Zn₂Pt₆N (Fm-3m, No. 225) (fixed Ni₆Zn₂N cell) was studied in DFT-r2SCAN, where its density of states within about 0.2 eV of the Fermi level equals 0.441 states/eV per atom.
Within optB88-vdW, ZnLaGe (P4/nmm, No. 129) is found to have a density of states within about 0.2 eV of the Fermi level of 0.973 states/eV per atom.
Within LDA (VWN), TaNbCo3Cu (R3m) (+1.5% biaxial strain in the (0001) plane) is found to have a density of states within about 0.2 eV of the Fermi level of 1.194 states/eV per atom.
Within DFT-r2SCAN, AgNi₂Cr (P4/mmm, No. 123) (pressure: 10 GPa) is found to have a density of states within about 0.2 eV of the Fermi level of 0.799 states/eV per atom and a mean Fermi velocity of 3.542 10⁵ m/s.
Ni₂V (Cmcm, No. 63) was studied in v2-sregTM, where its density of states within about 0.2 eV of the Fermi level equals 0.728 states/eV per atom, its spin polarisation near the Fermi level equals 9.03 % and its largest spin moment on one atom equals 0.411 μB.
V₂Ta₂GeSi (P4mm, No. 99) was studied in DFT (LDA), where its density of states within about 0.2 eV of the Fermi level equals 0.561 states/eV per atom.
CoNi₃Nb₂ (R-3m, No. 166) (pressure: 5 GPa) was studied in DFT-r2SCAN, where its density of states within about 0.2 eV of the Fermi level equals 1.454 states/eV per atom.
Within DFT-HSE06, La₄PAsSb₂ (P2/m, No. 10) is found to have a density of states within about 0.2 eV of the Fermi level of 0.058 states/eV per atom, a shear modulus (Hill average) of 39.31 GPa, a Young's modulus (Hill average) of 97.80 GPa, a Poisson's ratio (Hill average) of 0.244, a longitudinal speed of sound in a polycrystal of 4.417 km/s and a transverse speed of sound in a polycrystal of 2.570 km/s.
Hf₂MgC (P6₃/mmc, No. 194) was studied in DFT (LDA), where its density of states within about 0.2 eV of the Fermi level equals 0.664 states/eV per atom.
CuLa₄Mg (P4/mmm, No. 123) was studied in WC (remark: doubtful), where its density of states within about 0.2 eV of the Fermi level equals 1.365 states/eV per atom.
Within DFT-PBEsol, SnNi₃ (I4/mmm, No. 139) is found to have a density of states within about 0.2 eV of the Fermi level of 0.641 states/eV per atom, a mean Fermi velocity of 3.951 10⁵ m/s, a Drude plasma energy (mean over directions) of 5.083 eV, a Drude plasma energy (in the basal plane) of 4.332 eV, a Drude plasma energy (along c) of 6.321 eV and a resistivity times mean free path, ρλ (mean over directions) of 9.286 10⁻¹⁶ Ω m².
InAl2NAs2 (Cm) (on the lattice of InAl2NSb2) was studied in DFT (LDA), where its density of states within about 0.2 eV of the Fermi level equals 0.332 states/eV per atom.